Calculated properties

| compound | space group | system | method | remark | result |
|---|---|---|---|---|---|
| PdBiTe | P213 | (001) surface, 10.0 Å film | GGA-PBEsol | - | density of states within about 0.2 eV of the Fermi level 0.423 states/eV per atom |
| NbMo2Al8 | C2/m | (100) surface, 4.5 Å film | HSE12s | - | density of states within about 0.2 eV of the Fermi level 0.341 states/eV per atom |
| Hf3ZrC4 | P4/mmm | (110) surface, 9.2 Å film | GGA-PBEsol | - | density of states within about 0.2 eV of the Fermi level 0.179 states/eV per atom |
| tetragonal BaYPt₂ | No. 123 | (110)-oriented surface, 5.0 Å thick | r²SCAN | doubtful | density of states within about 0.2 eV of the Fermi level 0.493 states/eV per atom |
| rhombohedral Ba₂N | No. 166 | (112̄0)-oriented surface, 5.9 Å thick | GGA-PBEsol | - | density of states within about 0.2 eV of the Fermi level 0.630 states/eV per atom |
| Ta2N | P-31m | (11-20) surface, 7.9 Å film | HSE | - | density of states within about 0.2 eV of the Fermi level 0.382 states/eV per atom |
| tetragonal Ti₂PtSi₂ | No. 127 | (100)-oriented surface, 6.2 Å thick | r2SCAN+SOC | - | density of states within about 0.2 eV of the Fermi level 0.604 states/eV per atom |
| monoclinic Hf₂Nb₃C₂N₃ | No. 12 | (100)-oriented surface, 18.4 Å thick | optB88-vdW | - | density of states within about 0.2 eV of the Fermi level 0.442 states/eV per atom |
| orthorhombic Y₂GaTe | No. 63 | (001)-oriented surface, 10.3 Å thick | r²SCAN | - | density of states within about 0.2 eV of the Fermi level 0.677 states/eV per atom |
| Ba4PtP | - | (001) film, about 10 Å thick (on the ordered crystal's own axes) | HSEsol | - | density of states within about 0.2 eV of the Fermi level 0.715 states/eV per atom |
| rhombohedral Zr₂Nb₂C₃ | No. 166 | (112̄0)-oriented surface, 4.8 Å thick | HSE | - | density of states within about 0.2 eV of the Fermi level 0.577 states/eV per atom |
| orthorhombic HoNiGe₂ | No. 63 | - | TASK | - | density of states within about 0.2 eV of the Fermi level 1.002 states/eV per atom; spin polarisation near the Fermi level -68.48 %; largest spin moment on one atom 3.581 μB |
| ZrIr2Si | - | (001) film, about 10 Å thick (on the ordered crystal's own axes), with Co for the outermost Ir | GGA-PBEsol | - | density of states within about 0.2 eV of the Fermi level 0.724 states/eV per atom; spin polarisation near the Fermi level -17.87 %; largest spin moment on one atom 0.709 μB |
| orthorhombic NiSi | No. 59 | (010)-oriented surface, 9.8 Å thick | r²SCAN | - | density of states within about 0.2 eV of the Fermi level 0.341 states/eV per atom |
| NbW8 | - | (100) film, about 10 Å thick, with Mo for the outermost W | HSE | doubtful | density of states within about 0.2 eV of the Fermi level 0.658 states/eV per atom |
| tetragonal ScHfCu | No. 129 | (100)-oriented surface, 4.7 Å thick | r²SCAN | - | density of states within about 0.2 eV of the Fermi level 1.297 states/eV per atom |
| hexagonal Ti₆Bi₂P | No. 189 | (101̄0)-oriented surface, 18.8 Å thick | HSE | - | density of states within about 0.2 eV of the Fermi level 0.531 states/eV per atom |
| trigonal SrLa₂ | No. 164 | (101̄1)-oriented surface, 12.4 Å thick | r2SCAN+D4 | - | density of states within about 0.2 eV of the Fermi level 1.579 states/eV per atom |
| YTaN2 | P63/mmc | (11-20) surface, 4.7 Å film | r2SCAN+SOC | - | density of states within about 0.2 eV of the Fermi level 0.388 states/eV per atom |
| rhombohedral InGeTe₂ | No. 166 | - | MS-PBEl | - | density of states within about 0.2 eV of the Fermi level 0.413 states/eV per atom; mean Fermi velocity 7.530 10⁵ m/s |
| tetragonal MnNi₂Al₃ | No. 123 | (110)-oriented surface, 4.0 Å thick | GGA-PBEsol | - | density of states within about 0.2 eV of the Fermi level 0.653 states/eV per atom; spin polarisation near the Fermi level -18.75 %; largest spin moment on one atom 3.103 μB |
| Ti3Fe2Ga | P4/mmm | (110) surface, 8.2 Å film | GGA-PBEsol | - | density of states within about 0.2 eV of the Fermi level 0.661 states/eV per atom |
| hexagonal Cu₃Sn₂Bi | No. 194 | (101̄0)-oriented surface, 3.6 Å thick | HSE | - | density of states within about 0.2 eV of the Fermi level 0.426 states/eV per atom |
| CrAl3 | P63/mmc | (0001) surface, 9.1 Å film | r²SCAN | - | density of states within about 0.2 eV of the Fermi level 0.482 states/eV per atom; spin polarisation near the Fermi level -18.38 %; largest spin moment on one atom 3.352 μB |
| monoclinic NiAu₂ | No. 12 | - | LDA | - | density of states within about 0.2 eV of the Fermi level 0.863 states/eV per atom; spin polarisation near the Fermi level -32.47 %; largest spin moment on one atom 0.225 μB |
| tetragonal TiNb₂Mo₃ | No. 123 | (110)-oriented surface, 9.0 Å thick | HSE03 | - | density of states within about 0.2 eV of the Fermi level 0.847 states/eV per atom |
| hexagonal Y₂SnC | No. 194 | (112̄0)-oriented surface, 5.4 Å thick | GGA-PBEsol | doubtful | density of states within about 0.2 eV of the Fermi level 0.578 states/eV per atom |
| monoclinic Ca₅LaN₄ | No. 12 | - | GGA-PBEsol | - | density of states within about 0.2 eV of the Fermi level 0.238 states/eV per atom |
| CoNi2Au3Sn6 | C2/m | (100) surface, 6.3 Å film | r2SCAN+rVV10 | doubtful | density of states within about 0.2 eV of the Fermi level 0.745 states/eV per atom |
| monoclinic PtNb₂Te₆ | No. 12 | sheet, 2-layer slab | r2SCAN+rVV10 | - | density of states within about 0.2 eV of the Fermi level 0.244 states/eV per atom |
| rhombohedral NiCu₄Al₂ | No. 160 | (112̄0)-oriented surface, 4.0 Å thick | r²SCAN | - | density of states within about 0.2 eV of the Fermi level 0.662 states/eV per atom |
| tetragonal Nb₃W₂Mo | No. 99 | (110)-oriented surface, 6.8 Å thick | HSE | - | density of states within about 0.2 eV of the Fermi level 0.895 states/eV per atom |